DFT results

Q: What does LAK give for a nitrogen substitutional on oxygen (N<sub>O</sub>) in rhombohedral InAlO<sub>3</sub> [R-3, #148] (on 1 of 24 sublattice sites)?
A: The calculated widest gap near the Fermi level is 1.845 eV and the calculated gap between filled and empty levels is 1.845 eV.

Q: What does HSE06 hybrid DFT give for a two-dimensional structure of monoclinic Mg<sub>2</sub>CaCl<sub>6</sub> [C2/m, #12] (2L)?
A: The electron affinity is 2.16 eV.

Task: estimate the vdW-DF-cx result for hexagonal HfWN<sub>2</sub> [P-6m2, #187].
Answer: density of states within about 0.2 eV of the Fermi level 0.181 states/eV per atom and mean Fermi velocity 2.784 10⁵ m/s

Q: What does DFT (PBEsol) give for rhombohedral GaSc<sub>3</sub>O<sub>6</sub> [R3, #146]?
A: The formation energy is -3.19 eV per atom.

Task: estimate the PET-OMat-S (machine-learned potential) result for the monoclinic NiCu<sub>5</sub>(010) surface [C2/m, #12] (thickness t = 15.1 Å).
Answer: surface energy 1.75 J/m²

Q: What does DFT (PBEsol) give for a platinum substitutional on nickel (Pt<sub>Ni</sub>) in tetragonal Co<sub>2</sub>NiAl [I4/mmm, #139] (on 1 of 8 sublattice sites)?
A: The substitution energy is -0.31 eV.

Task: estimate the SevenNet-0 (machine-learned potential) result for a (11-20)-oriented surface of hexagonal TiO<sub>2</sub> (titanium dioxide) [P6<sub>2</sub>22, #180] (thickness t = 6.7 Å).
Answer: surface energy 0.54 J/m²
Experimentally, TiO2 (rutile, P42/mnm) has a mean surface energy of 2.2 J/m² (surface enthalpy).

Q: What does MACE-MPA-0 (machine-learned potential) give for cubic Ni<sub>2</sub>AgTe<sub>4</sub> [Fd-3m, #227]?
A: The volume is 24.6 Å³ per atom.

Task: estimate the MACE-MPA-0 (machine-learned potential) result for Al substituting for Ni in Mn3Ni3AsP2 [P-6] (1 in 9) (remark: not the ground state).
Answer: substitution energy 1.18 eV

Task: estimate the DFT (PBE) result for the orthorhombic NbMoSi<sub>4</sub>(100) surface [Cmmm, #65] (thickness t = 6.9 Å).
Answer: surface energy 2.03 J/m²

Q: What does MACE-MPA-0 (machine-learned potential) give for monoclinic PtGeO<sub>3</sub> [Cc, #9]?
A: The volume is 12.5 Å³ per atom.

Q: What does DFT (PBEsol) give for a two-dimensional structure of Nb<sub>2</sub>O<sub>5</sub> (niobium pentoxide)?
A: The lattice constant a is 3.802 Å, the lattice constant b is 6.636 Å and the height between the outermost atoms is 7.582 Å.